RPBE on r2SCAN geometries run on an extra Hf atom in amorphous Ta75Si25, relaxed from the largest voids, mean over sites (remark: not checked against measurements; a learned potential made the glass) finished: solution energy referenced to bulk Hf = 1.61 eV
RPBE on r2SCAN geometries run on Ti2AlC (P63/mmc), Fe on C's site (remark: not checked against measurements) finished: heat of solution of iron (references: bulk Fe, diamond-phase carbon) = 4.88 eV
PBEsol on r2SCAN geometries run on nickel monoaluminide (Pm-3m), Y substituting for Ni (Y_Ni), chemical potentials bounded by the elemental phases or spontaneous vacancy formation, competing compounds not considered (remark: not checked against measurements; may not be converged with the cell's size) finished: defect formation energy of dissolved Y, Ni-rich chemical potentials, bulk Y reference = 3.76 eV, defect formation energy of dissolved Y, Al-rich chemical potentials, bulk Y reference = 2.64 eV
optB86b-vdW on r2SCAN geometries run on pentatitanium trisilicide (P6_3/mcm), Os substituting for Ti (Os_Ti), most favorable crystallographically distinct site (remark: not checked against measurements) finished: Os impurity formation energy, referenced to bulk Os and bulk Ti = 0.27 eV